DFT results

[MACE-MPA-0 (machine-learned potential)] La3Ti2N3O4 (I-4m2, No. 119), +2% uniaxial strain along [110]: average volume per atom = 13.6 Å³ per atom
[HSE06@PBE] Rb2SeCl3I3 (R3m, No. 160), at 2 GPa: calculated band gap = 1.80 eV
[RPBE] BP, freestanding sheet: minimum optical phonon frequency ω_min at the Γ point (imaginary modes negative) = 288.6 cm-1
[DFT (LDA)] Sn5Ge2Si5 (P3m1): calculated band gap = 0.00 eV
[DFT-PBEsol] Cu-Ir-Pt compound Cu6Ir3Pt (P-6m2, No. 187), at 8 GPa: a = 2.625 Å, c-axis length = 20.97 Å, theoretical density = 15.31 g/cm^3, average nearest-neighbor distance = 2.533 Å, minimum distance from Cu to its nearest neighbors = 2.480 Å, distance from copper to the furthest atom in its first coordination sphere = 2.625 Å
[PET-MAD-S 1.6 (machine-learned potential)] SnC (tin carbide) (P3m1, No. 156), at 4.5 GPa: average volume per atom = 15.6 Å³ per atom
[mBJ] YLuScAlO6 (R3), on the lattice of LuInScAlO6 (remark: doubtful): hole effective mass mh* harmonically averaged over directions = 3.211 m_e
[DFT (r2SCAN)] TiGeO4 (F-43m, No. 216), at 1.5 GPa (remark: doubtful: two programs disagree under PBEsol): average nearest-neighbor distance = 1.738 Å